Relaxed structures from a DFT study of interstitial H near the interface of orthorhombic HfO2(100) on amorphous SiO2

They can include metastable forms and reference structures, such as a clean host or a free molecule. Learned potentials proposed many of the starting structures, and made any amorphous part.

A periodic cell (HHf50O174Si37, charge -1), relaxed in r2SCAN:
262
Lattice="11.2608 0 0 0.0512 11.2991 0 0 0 25.829" pbc="T T T"
O 8.556 5.871 0.057
O 2.955 6.001 0.052
O 11.266 10.117 0.075
O 6.698 1.083 0.157
O 4.997 7.657 0.213
O 9.275 1.858 0.336
O 0.161 6.399 0.299
O 7.287 8.867 0.273
O 2.549 10.886 0.284
O 5.04 4.254 0.359
Hf 9.089 4.082 0.97
Hf 3.562 9.303 1.031
Hf 2.337 1.949 1.063
Hf 1.483 4.824 1.117
Hf 11.281 8.357 1.104
Hf 5.875 2.832 1.331
Hf 4.65 5.908 1.289
Hf 6.803 10.695 1.264
Hf 10.448 0.531 1.42
Hf 8.211 7.393 1.403
O 4.223 1.692 1.811
O 10.931 3.777 1.75
O 1.891 8.355 1.818
O 8.753 10.685 1.761
O 6.561 6.258 1.93
O 7.644 3.331 2.417
O 5.285 10.037 2.367
O 0.877 1.077 2.482
O 3.092 5.491 2.518
O 9.893 7.895 2.518
O 8.857 5.579 2.617
O 6.46 0.992 2.742
O 4.174 7.81 2.658
O 11.017 10.131 2.667
O 1.982 3.291 2.755
O 5.264 4.087 3.016
O 7.484 8.66 3.012
O 2.995 10.697 3.017
O 9.736 1.64 3.086
O 0.721 6.198 3.051
Hf 4.564 0.523 3.573
Hf 0.178 2.843 3.628
Hf 7.037 5.122 3.649
Hf 2.399 7.313 3.606
Hf 9.252 9.671 3.684
Hf 5.632 8.562 3.95
Hf 7.906 1.812 4.017
Hf 3.42 4.058 4.046
Hf 10.255 6.306 4.021
Hf 1.236 10.854 3.971
O 3.553 1.977 4.537
O 10.299 4.256 4.547
O 5.81 6.514 4.515
O 1.271 8.76 4.504
O 8.096 11.066 4.543
O 0.505 1.311 5.037
O 9.536 8.093 5.039
O 5.055 10.338 4.999
O 7.27 3.57 5.054
O 2.768 5.818 5.075
O 8.42 5.825 5.239
O 6.184 1.308 5.343
O 1.687 3.549 5.33
O 3.931 8.076 5.259
O 10.683 10.355 5.254
O 6.915 8.801 5.698
O 2.452 11.057 5.724
O 9.141 2.046 5.757
O 4.67 4.27 5.76
O 0.165 6.529 5.772
Hf 2.303 1.807 6.293
Hf 9.063 4.093 6.296
Hf 4.563 6.345 6.272
Hf 0.081 8.613 6.256
Hf 6.833 10.859 6.266
Hf 10.327 0.647 6.601
Hf 8.084 7.418 6.59
Hf 3.641 9.662 6.596
Hf 5.838 2.881 6.663
Hf 1.352 5.129 6.661
O 6.395 6.233 7.137
O 1.915 8.534 7.138
O 4.116 1.761 7.223
O 10.887 3.981 7.193
O 8.643 10.805 7.173
O 0.826 1.147 7.6
O 9.862 7.953 7.634
O 5.392 10.224 7.642
O 7.609 3.442 7.718
O 3.139 5.66 7.679
O 8.744 5.683 7.841
O 11.004 10.185 7.808
O 4.266 7.962 7.858
O 6.507 1.165 7.977
O 1.979 3.39 7.972
O 7.499 8.55 8.349
O 9.736 1.748 8.437
O 5.242 3.957 8.45
O 0.768 6.251 8.381
O 3.07 10.796 8.38
Hf 0.179 2.894 8.95
Hf 6.918 5.218 8.907
Hf 2.5 7.417 8.868
Hf 9.196 9.721 8.863
Hf 4.728 0.657 8.95
Hf 1.221 10.805 9.135
Hf 10.169 6.418 9.174
Hf 7.9 1.936 9.341
Hf 3.417 4.038 9.348
Hf 5.679 8.687 9.283
O 5.672 6.591 9.697
O 1.212 8.746 9.655
O 10.264 4.348 9.827
O 3.523 1.966 9.998
O 8.236 11.227 9.961
O 0.633 1.235 10.104
O 9.559 8.158 10.225
O 5.138 10.444 10.245
O 2.725 5.832 10.254
O 10.667 10.361 10.34
O 7.268 3.717 10.407
O 8.371 5.973 10.394
O 3.865 8.185 10.537
O 6.156 1.465 10.617
O 1.593 3.549 10.637
O 11.253 6.561 11.022
O 6.963 8.927 10.972
O 4.629 4.303 11.07
O 2.249 10.822 11.117
O 9.108 2.216 11.159
Hf 4.445 6.397 11.441
Hf 0.129 8.655 11.421
Hf 2.17 1.566 11.503
Hf 9.005 4.281 11.483
Hf 9.949 0.425 11.661
Hf 6.715 10.937 11.651
Hf 1.234 5.283 11.844
Hf 8.206 7.55 11.833
Hf 5.892 3.051 12.099
O 6.363 6.342 12.159
O 1.813 8.216 12.297
Hf 3.338 9.485 12.287
O 10.821 4.008 12.483
O 0.285 1.492 12.6
O 8.444 11.045 12.58
O 3.01 5.807 12.835
O 3.471 1.005 12.943
O 9.873 8.17 12.869
O 10.974 10.303 12.914
O 8.765 5.798 12.98
O 6.088 1.265 13.119
O 5.173 10.351 13.055
O 7.458 3.792 13.218
O 4.606 7.725 13.171
O 1.899 3.282 13.258
Si 0.281 2.892 13.382
O 4.543 3.419 13.591
Si 6.089 7.208 13.573
O 7.281 8.247 13.552
Si 4.788 0.505 13.756
O 0.797 5.848 13.779
Si 10.313 9.274 13.996
Si 7.806 5.14 14.136
O 2.721 9.855 14.169
Si 2.277 6.121 14.324
Si 3.163 3.505 14.381
O 6.47 5.988 14.619
O 10.95 2.724 14.825
O 0.313 8.718 14.827
O 9.165 9.608 15.087
O 2.886 4.879 15.178
O 2.539 7.437 15.202
Si 1.887 8.928 15.177
O 4.753 0.644 15.385
O 2.85 2.331 15.46
O 8.697 4.968 15.47
O 0.379 0.312 15.867
Si 11.035 1.781 16.132
Si 4.089 1.794 16.347
O 9.471 7.362 16.428
O 5.048 3.111 16.519
O 9.497 1.552 16.569
Si 9.168 8.956 16.585
Si 9.396 5.772 16.703
O 1.796 9.563 16.691
O 10.806 5.045 17.035
Si 0.544 10.514 17.087
O 0.584 2.659 17.218
O 7.491 3.029 17.309
O 10.399 9.711 17.343
O 7.745 9.16 17.387
Si 6.029 3.53 17.734
Si 8.709 2.142 17.843
O 3.671 1.342 17.852
Si 11.09 3.812 18.066
O 6.07 5.108 18.122
O 8.612 5.541 18.08
O 0.734 0.157 18.393
O 8.138 0.901 18.688
O 9.749 3.086 18.66
Si 7.062 8.896 18.865
O 5.565 2.682 19.026
Si 7.31 5.773 18.968
O 7.265 7.349 19.221
O 5.461 9.088 19.183
Si 4.228 1.82 19.321
O 0.729 4.284 19.29
O 1.269 6.877 19.543
O 0.696 9.372 19.707
O 7.837 9.876 19.893
Si 0.39 10.933 19.874
Si 8.486 0.025 19.995
O 4.652 0.53 20.169
O 10.107 11.161 20.178
O 3.256 2.686 20.292
Si 1.232 5.434 20.275
O 7.464 5.03 20.385
Si 1.532 8.22 20.409
O 3.104 8.621 20.418
Si 4.702 8.772 20.609
O 2.751 5.177 20.719
O 1.168 0.316 21.051
O 5.109 4.272 21.224
O 7.984 0.837 21.267
Si 3.552 3.927 21.336
O 5.302 7.439 21.31
O 0.291 5.515 21.593
Si 6.611 4.571 21.679
O 5.015 9.907 21.73
Si 4.669 0.188 21.759
O 0.835 8.045 21.864
O 7.29 3.228 22.241
Si 7.269 1.636 22.434
O 3.291 0.511 22.478
Si 1.693 0.652 22.536
O 5.771 1.056 22.557
Si 0.416 6.707 22.702
O 6.563 5.74 22.801
O 3.179 3.727 22.875
Si 5.553 7.007 22.856
O 1.239 2.119 23.002
O 4.163 6.686 23.583
O 10.318 6.761 23.564
O 1.221 10.878 23.642
O 1.644 6.494 23.686
O 6.265 8.196 23.724
O 8.116 1.358 23.788
Si 2.175 3.066 23.999
Si 2.887 6.975 24.567
O 1.269 4.092 24.839
H 11.1 4.225 24.77
O 3.021 2.134 24.999
O 10.142 4.554 24.973
Si 10.044 6.315 25.129
O 2.735 8.484 25.111
Si 5.928 8.683 25.213
Si 1.193 11.035 25.241
Si 7.925 1.899 25.275
O 7.438 3.395 25.608
O 5.252 10.109 25.572
O 9.657 7.916 25.748
O 0.577 1.179 25.785

A periodic cell (HHf50O174Si37, charge +1), relaxed in r2SCAN:
262
Lattice="11.2608 0 0 0.0512 11.2991 0 0 0 25.829" pbc="T T T"
O 11.203 10.134 0.027
O 6.694 1.073 0.133
O 8.615 5.833 0.05
O 2.899 6.049 0.137
O 4.918 7.663 0.206
O 9.258 1.893 0.32
O 7.24 8.839 0.268
O 4.84 4.176 0.417
O 0.164 6.413 0.384
O 2.469 10.922 0.36
Hf 2.368 1.812 0.926
Hf 9.067 4.066 1.014
Hf 11.276 8.444 1.133
Hf 3.542 9.295 1.102
Hf 6.796 10.694 1.248
Hf 5.849 2.795 1.326
Hf 1.432 5.04 1.285
Hf 4.653 5.91 1.292
Hf 10.422 0.548 1.403
Hf 8.212 7.382 1.401
O 8.747 10.684 1.741
O 4.195 1.59 1.77
O 10.938 3.829 1.752
O 6.568 6.202 1.865
O 1.869 8.309 1.859
O 0.918 1.067 2.428
O 7.643 3.314 2.411
O 5.315 10.022 2.391
O 2.031 3.324 2.482
O 9.915 7.868 2.53
O 3.106 5.519 2.556
O 8.84 5.576 2.612
O 11.012 10.129 2.629
O 6.44 1.008 2.713
O 4.172 7.82 2.656
O 5.265 4.046 3.002
O 0.747 6.128 3.03
O 7.501 8.602 3.004
O 3.003 10.625 2.983
O 9.761 1.656 3.052
Hf 4.581 0.489 3.589
Hf 0.226 2.826 3.591
Hf 7.033 5.098 3.655
Hf 2.441 7.33 3.679
Hf 9.254 9.643 3.693
Hf 7.908 1.795 4.012
Hf 3.442 4.029 4.036
Hf 10.246 6.275 4.036
Hf 5.655 8.547 3.967
Hf 1.243 10.832 3.964
O 3.506 1.959 4.457
O 10.293 4.205 4.5
O 5.798 6.488 4.477
O 1.254 8.753 4.49
O 8.078 11.042 4.502
O 0.498 1.289 4.993
O 7.262 3.547 5.037
O 9.53 8.067 5.037
O 5.045 10.308 5.004
O 2.77 5.787 5.075
O 1.668 3.528 5.207
O 8.435 5.795 5.217
O 3.918 8.049 5.239
O 10.681 10.335 5.227
O 6.161 1.282 5.299
O 9.123 2.008 5.732
O 4.657 4.231 5.72
O 0.179 6.506 5.73
O 6.914 8.778 5.683
O 2.459 11.043 5.685
Hf 2.29 1.789 6.269
Hf 9.062 4.058 6.293
Hf 4.559 6.321 6.283
Hf 0.069 8.598 6.267
Hf 6.826 10.845 6.27
Hf 10.316 0.624 6.601
Hf 8.082 7.392 6.6
Hf 3.634 9.646 6.608
Hf 5.834 2.85 6.661
Hf 1.353 5.1 6.651
O 10.894 3.945 7.148
O 6.399 6.189 7.101
O 1.911 8.512 7.113
O 8.642 10.769 7.143
O 4.108 1.715 7.172
O 0.831 1.118 7.569
O 9.867 7.918 7.622
O 5.397 10.194 7.636
O 7.61 3.411 7.697
O 3.141 5.631 7.662
O 8.746 5.651 7.822
O 4.265 7.932 7.828
O 10.995 10.164 7.793
O 6.501 1.141 7.941
O 1.982 3.364 7.907
O 0.765 6.218 8.341
O 7.497 8.513 8.326
O 9.735 1.725 8.403
O 5.235 3.921 8.415
O 3.064 10.765 8.356
Hf 4.728 0.631 8.946
Hf 0.182 2.866 8.934
Hf 6.922 5.185 8.903
Hf 2.498 7.391 8.864
Hf 9.187 9.695 8.866
Hf 1.218 10.775 9.136
Hf 10.17 6.388 9.174
Hf 7.9 1.905 9.338
Hf 3.412 4.008 9.341
Hf 5.676 8.66 9.284
O 1.2 8.717 9.632
O 5.67 6.56 9.664
O 10.266 4.316 9.805
O 8.218 11.198 9.921
O 3.507 1.937 9.962
O 0.617 1.212 10.087
O 2.716 5.804 10.23
O 9.557 8.132 10.211
O 5.119 10.42 10.238
O 10.661 10.335 10.331
O 7.268 3.69 10.387
O 8.374 5.944 10.376
O 3.862 8.155 10.497
O 6.147 1.438 10.591
O 1.59 3.52 10.597
O 6.962 8.906 10.945
O 4.627 4.276 11.037
O 11.254 6.532 11.005
O 9.107 2.185 11.134
O 2.243 10.804 11.093
Hf 4.438 6.373 11.421
Hf 0.129 8.629 11.421
Hf 2.164 1.541 11.495
Hf 9.003 4.254 11.479
Hf 6.705 10.914 11.648
Hf 9.964 0.402 11.662
Hf 1.229 5.25 11.838
Hf 8.208 7.529 11.828
Hf 5.888 3.033 12.099
O 6.355 6.33 12.133
O 1.824 8.197 12.267
Hf 3.346 9.47 12.284
O 10.813 3.974 12.484
O 8.444 11.02 12.549
O 0.289 1.471 12.598
O 3.01 5.783 12.809
O 3.477 0.988 12.92
O 9.872 8.156 12.863
O 10.981 10.281 12.905
O 8.759 5.781 12.961
O 6.09 1.25 13.104
O 4.6 7.72 13.132
O 5.178 10.34 13.06
O 1.898 3.269 13.231
O 7.459 3.779 13.2
Si 0.283 2.866 13.395
Si 6.08 7.197 13.549
O 7.274 8.236 13.527
O 4.537 3.403 13.568
Si 4.788 0.498 13.759
O 0.8 5.835 13.755
Si 10.323 9.255 13.998
Si 7.8 5.13 14.126
O 2.718 9.847 14.144
Si 2.281 6.105 14.303
Si 3.157 3.491 14.365
O 6.456 5.974 14.591
O 0.33 8.69 14.808
O 10.992 2.694 14.851
O 9.196 9.616 15.1
O 2.884 4.866 15.158
O 2.564 7.423 15.165
Si 1.9 8.906 15.158
O 4.751 0.669 15.384
O 2.833 2.322 15.442
O 8.686 4.976 15.461
O 0.384 0.304 15.948
Si 11.024 1.77 16.179
Si 4.078 1.822 16.345
O 9.481 7.364 16.406
O 5.014 3.16 16.495
O 9.472 1.572 16.583
Si 9.198 8.956 16.598
Si 9.384 5.78 16.697
O 1.829 9.523 16.673
O 10.784 5.03 17.026
Si 0.595 10.469 17.122
O 0.553 2.636 17.292
O 7.455 3.11 17.264
O 7.777 9.178 17.396
O 10.447 9.67 17.374
Si 5.995 3.615 17.701
Si 8.645 2.196 17.82
O 3.656 1.403 17.86
Si 11.047 3.822 18.088
O 6.054 5.193 18.094
O 8.6 5.589 18.081
O 0.89 0 18.473
O 7.983 0.99 18.655
O 9.687 3.118 18.666
Si 7.07 8.943 18.865
O 5.516 2.805 19.015
Si 7.294 5.832 18.962
O 5.46 9.127 19.16
Si 4.221 1.893 19.322
O 0.681 4.338 19.304
O 7.27 7.402 19.258
O 1.246 6.939 19.64
Si 8.421 0.122 19.94
O 7.817 9.951 19.889
Si 0.338 10.98 19.937
O 10.006 0.047 19.994
O 4.703 0.602 20.142
O 0.508 9.398 20.095
Si 1.164 5.468 20.315
O 3.247 2.703 20.362
O 7.42 5.083 20.384
O 3.066 8.769 20.354
Si 1.537 8.265 20.532
Si 4.671 8.84 20.568
O 2.643 5.167 20.866
O 1.008 0.511 21.107
O 7.97 0.916 21.249
O 5.059 4.345 21.226
O 5.178 7.479 21.3
Si 3.529 3.946 21.401
O 0.189 5.532 21.617
Si 4.677 0.237 21.721
Si 6.566 4.638 21.674
O 5.019 9.957 21.7
O 1.107 7.946 22.07
O 7.236 3.3 22.26
O 3.263 0.542 22.387
Si 7.243 1.703 22.414
Si 1.681 0.714 22.543
O 5.75 1.105 22.562
O 6.472 5.803 22.806
Si 0.45 6.638 22.774
Si 5.444 7.058 22.84
O 3.276 3.752 23.004
O 1.334 2.168 23.184
O 4.05 6.749 23.594
O 10.344 6.79 23.62
O 1.247 10.883 23.619
O 6.164 8.24 23.716
O 8.107 1.429 23.766
O 1.569 6.211 23.85
Si 2.447 2.933 24.133
Si 2.791 6.974 24.606
H 11.076 4.11 24.792
O 3.296 1.85 24.964
O 10.233 4.537 25
Si 10.075 6.332 25.164
O 2.56 8.481 25.154
Si 5.867 8.69 25.216
Si 1.154 11.008 25.207
Si 7.898 1.928 25.257
O 1.745 3.643 25.498
O 7.381 3.412 25.64
O 5.186 10.107 25.617
O 0.563 1.173 25.73
O 9.667 7.914 25.785

A periodic cell (HHf50O174Si37, charge -1), relaxed in r2SCAN:
262
Lattice="11.2608 0 0 0.0512 11.2991 0 0 0 25.829" pbc="T T T"
O 8.562 5.856 0.017
O 9.635 7.915 0.017
O 11.224 10.053 0.041
O 6.72 1.075 0.145
O 2.832 6.023 0.182
O 4.906 7.663 0.201
O 7.233 8.851 0.234
O 9.286 1.952 0.33
O 4.844 4.184 0.41
O 0.279 6.62 0.353
O 2.47 10.905 0.367
Hf 2.27 1.87 0.814
H 0.638 2.866 0.842
Hf 1.067 4.738 0.814
Hf 9.034 4.136 1.018
Hf 3.564 9.315 1.074
Hf 11.267 8.435 1.242
Hf 6.806 10.687 1.25
Hf 5.813 2.802 1.343
Hf 4.573 5.9 1.296
Hf 10.455 0.579 1.383
Hf 8.154 7.398 1.409
O 8.764 10.743 1.727
O 4.13 1.672 1.785
O 6.491 6.239 1.884
O 1.89 8.463 1.878
O 10.738 4.157 2.115
O 0.932 1.1 2.425
O 7.619 3.345 2.425
O 5.268 10.105 2.353
O 2 3.474 2.482
O 4.172 7.923 2.644
O 9.813 7.924 2.561
O 6.432 1.036 2.712
O 3.221 5.637 2.718
O 8.727 5.665 2.652
O 10.993 10.185 2.671
O 7.433 8.737 2.949
O 9.773 1.706 3.037
O 5.252 4.015 3.034
O 2.991 10.694 3.045
O 0.713 6.386 3.057
Hf 4.535 0.571 3.55
Hf 0.244 2.897 3.572
Hf 2.421 7.372 3.632
Hf 6.965 5.136 3.665
Hf 9.231 9.689 3.694
Hf 5.613 8.62 3.95
Hf 7.907 1.846 3.989
Hf 3.386 4.109 4.022
Hf 10.247 6.272 4.007
Hf 1.235 10.881 3.976
O 3.462 2.003 4.481
O 5.784 6.561 4.503
O 1.262 8.826 4.542
O 8.065 11.1 4.506
O 10.302 4.249 4.609
O 0.481 1.335 5.01
O 9.513 8.101 5.037
O 5.031 10.372 4.995
O 7.256 3.585 5.052
O 1.642 3.582 5.229
O 2.711 5.86 5.151
O 10.641 10.378 5.245
O 6.148 1.341 5.303
O 8.39 5.83 5.251
O 3.917 8.104 5.255
O 9.102 2.046 5.747
O 4.65 4.299 5.731
O 6.917 8.835 5.677
O 2.428 11.093 5.736
O 0.118 6.543 5.78
Hf 0.057 8.629 6.246
Hf 6.809 10.898 6.245
Hf 2.273 1.839 6.263
Hf 9.051 4.106 6.292
Hf 4.532 6.37 6.276
Hf 10.305 0.667 6.584
Hf 5.82 2.903 6.641
Hf 8.07 7.432 6.576
Hf 3.615 9.688 6.592
Hf 1.328 5.155 6.657
O 6.372 6.248 7.129
O 1.895 8.548 7.142
O 4.094 1.77 7.184
O 10.874 3.989 7.202
O 8.62 10.818 7.157
O 0.807 1.167 7.585
O 9.839 7.966 7.636
O 5.376 10.239 7.623
O 7.586 3.454 7.715
O 3.131 5.668 7.703
O 8.727 5.694 7.842
O 10.983 10.201 7.795
O 6.489 1.181 7.942
O 1.97 3.405 7.926
O 4.247 7.98 7.85
O 7.48 8.561 8.34
O 9.719 1.762 8.428
O 5.223 3.966 8.432
O 0.753 6.266 8.373
O 3.054 10.806 8.377
Hf 9.176 9.732 8.846
Hf 4.71 0.674 8.924
Hf 0.167 2.902 8.933
Hf 6.903 5.231 8.894
Hf 2.484 7.433 8.866
Hf 1.2 10.816 9.12
Hf 10.15 6.433 9.169
Hf 7.88 1.95 9.32
Hf 3.398 4.061 9.328
Hf 5.665 8.699 9.268
O 1.192 8.76 9.65
O 5.654 6.602 9.689
O 10.261 4.357 9.832
O 8.206 11.236 9.939
O 3.499 1.977 9.972
O 0.616 1.243 10.095
O 9.543 8.172 10.223
O 5.126 10.459 10.221
O 2.703 5.846 10.255
O 10.647 10.372 10.331
O 7.258 3.73 10.398
O 8.359 5.982 10.389
O 3.852 8.198 10.53
O 6.134 1.483 10.581
O 1.577 3.557 10.615
O 4.615 4.312 11.049
O 11.239 6.571 11.019
O 6.943 8.931 10.965
O 9.087 2.219 11.147
O 2.233 10.832 11.105
Hf 4.433 6.406 11.43
Hf 0.116 8.666 11.414
Hf 2.159 1.574 11.484
Hf 8.998 4.285 11.475
Hf 6.71 10.948 11.616
Hf 9.939 0.433 11.653
Hf 1.214 5.282 11.831
Hf 8.195 7.559 11.827
Hf 5.887 3.065 12.07
O 6.353 6.338 12.153
O 1.805 8.229 12.287
Hf 3.331 9.498 12.264
O 10.803 3.997 12.505
O 0.274 1.49 12.595
O 8.436 11.037 12.561
O 2.998 5.795 12.817
O 3.469 1.007 12.92
O 9.866 8.175 12.868
O 10.967 10.309 12.911
O 8.759 5.804 12.97
O 5.173 10.355 13.027
O 6.092 1.272 13.075
O 1.895 3.271 13.243
O 7.453 3.795 13.207
O 4.598 7.722 13.162
Si 0.278 2.881 13.393
O 4.541 3.417 13.572
Si 6.08 7.203 13.566
O 7.272 8.244 13.55
Si 4.796 0.512 13.72
O 0.789 5.841 13.771
Si 10.321 9.272 13.993
Si 7.804 5.141 14.124
O 2.733 9.856 14.156
Si 2.274 6.103 14.305
Si 3.161 3.494 14.361
O 6.469 5.985 14.615
O 0.33 8.715 14.811
O 11.003 2.685 14.857
Si 1.909 8.906 15.147
O 9.191 9.602 15.106
O 2.878 4.864 15.164
O 2.558 7.418 15.171
O 4.791 0.665 15.347
O 2.862 2.323 15.449
O 8.705 4.964 15.454
O 0.426 0.274 15.925
Si 11.063 1.736 16.162
Si 4.124 1.805 16.313
O 9.519 7.335 16.407
O 5.049 3.148 16.498
O 9.519 1.498 16.581
Si 9.21 8.924 16.592
Si 9.426 5.748 16.684
O 1.843 9.494 16.678
O 10.823 4.989 17.015
Si 0.606 10.441 17.107
O 7.515 3.052 17.209
O 0.587 2.598 17.282
O 7.786 9.117 17.397
O 10.452 9.651 17.361
Si 6.067 3.555 17.688
O 3.741 1.313 17.814
Si 8.687 2.137 17.804
Si 11.077 3.778 18.08
O 6.13 5.118 18.132
O 8.661 5.548 18.079
O 0.928 11.276 18.459
O 9.716 3.07 18.649
O 8.026 0.947 18.659
Si 7.068 8.871 18.861
O 5.64 2.675 18.971
Si 7.372 5.775 18.987
O 5.446 8.968 19.132
Si 4.333 1.774 19.267
O 0.687 4.266 19.32
O 7.339 7.347 19.278
O 1.308 6.822 19.676
Si 8.428 0.062 19.947
O 7.752 9.925 19.879
Si 0.347 10.873 19.913
O 0.556 9.289 19.989
O 10.055 11.188 19.99
O 4.811 0.488 20.094
O 3.352 2.612 20.258
O 7.542 5.046 20.413
Si 1.17 5.363 20.369
O 3.077 8.676 20.415
Si 1.54 8.169 20.55
Si 4.691 8.703 20.57
O 2.627 5.008 20.931
O 5.125 4.382 21.005
O 1.011 0.374 21.094
O 8.034 0.87 21.264
Si 3.651 3.842 21.301
O 5.175 7.348 21.313
Si 6.587 4.59 21.634
O 0.173 5.462 21.643
O 5.136 9.831 21.647
Si 4.756 0.099 21.672
O 1.009 7.894 22.06
O 7.176 3.216 22.214
O 3.31 0.325 22.275
Si 7.263 1.631 22.428
Si 1.747 0.57 22.505
O 5.794 0.973 22.543
O 6.453 5.697 22.812
Si 0.415 6.569 22.814
O 3.606 3.512 22.881
Si 5.431 6.958 22.874
O 1.519 2.075 23.043
O 4.048 6.648 23.63
O 1.298 10.767 23.592
O 10.313 6.688 23.666
O 6.157 8.161 23.71
O 8.121 1.428 23.786
O 1.583 6.189 23.841
Si 2.686 2.764 23.989
Si 2.786 6.937 24.652
O 3.388 1.654 24.901
O 2.611 8.476 25.111
O 2.064 3.636 25.223
Si 5.856 8.676 25.199
Si 1.181 10.891 25.19
Si 7.915 1.946 25.284
Si 10.109 6.351 25.262
O 10.553 4.647 25.44
O 0.549 1.061 25.605
O 7.378 3.426 25.623
O 5.202 10.111 25.561
